| formula | symmetry | case | method | remark | electron effective mass [m_e] |
|---|---|---|---|---|---|
| silver tricyanomethanide (AgC4N3) | Ima2 | - | HLE16 | doubtful | 5.80 |
| Mo5S3Se7 | Cm | 2D slab, 2 ML | rVV10 | - | 0.56 |
| Mg3Sn5O8 | Cmm2 | sheet, 1 layer | r2SCAN+D3(BJ) | - | 0.63 |
| MgBeC | F-43m | - | DFT-PBEsol | - | 0.28 |
| Sr5N2Se2 | C2/m | - | GLLB-SC | - | 0.32 |
| Sn2GeS2Se4 | C2/m | - | r2SCAN+D3(BJ)-ATM | doubtful | 0.27 |
| SnP2O6F2 | P-3 | - | HLE17 | - | 1.08 |
| Cu2Ba2O3 | C2/m | - | DFT-r2SCAN | - | 0.93 |
| Ga2TlCs3O6 | C2/m | - | DFT-r2SCAN | - | 0.33 |
| HfTeSe4 | C2/m | 2D slab, 3 ML | rVV10 | - | 0.12 |
| Ga2SnI6 | R3 | sheet, 4 layers | HSE06+D3 | doubtful | 0.40 |
| Ga2AlSe3 | P-1 | - | rVV10 | doubtful: it relaxed to a cell whose proportions differ from the given one's by over 8% | 0.10 |
| Mg2Ba2AsPO | Cmcm | - | DFT-PBEsol | doubtful: the gap is so narrow that the bands may be inverted | 0.14 |
| VMg2I6 | C2/m | 2D slab, 1-layer slab | rVV10 | - | 1.51 |
| GaInZn2Ag2S6 | P1 | - | DFT-PBEsol | - | 0.13 |
| Pb2SrB3P3O15 | C2 | - | DFT-PBEsol | doubtful | 1.47 |
| In2BeGeN4 | I-42m | - | DFT-PBEsol | - | 0.12 |
| CdSnAt4 | P21/m | - | optB86b-vdW | - | 0.25 |
| Al4InPAs4 | Cm | - | optB86b-vdW | doubtful | 0.34 |
| Ag3Sc3Te4Se2 | C2/m | - | DFT-r2SCAN | doubtful | 0.60 |
| Zn2SiGeP4 | I-4 | - | DFT-r2SCAN | - | 0.51 |
| CdZn3Te4 | Pmm2 | - | DFT-HSE06 | - | 0.11 |
| PbSn2Cd3Na3K3S12 | C2 | - | DFT-PBEsol | doubtful: it relaxed to a cell whose proportions differ from the given one's by over 8% | 0.40 |
| TiGeN2O | Cc | - | AM05 | doubtful | 2.04 |